Calculated properties

With RPBE//rev-vdW-DF2, we obtain for adsorbed Rh(CH2CHCH2)(CO) on Rh(100) (remark: the same calculation in rev-vdW-DF2 missed its lab check) a formation energy referenced to solid Rh and gas-phase CH4, H2O and H2 of 4.69 eV.

Calculations on OH adsorbed on Ir(211) precovered with 1.6 (MeCp) per nm² (1.82 nm² cell) with optB88-vdW//rev-vdW-DF2 (remark: the same calculation in rev-vdW-DF2 missed its lab check on clean surfaces) yield a formation energy with H2O(g) and H2(g) as reference states of -0.65 eV.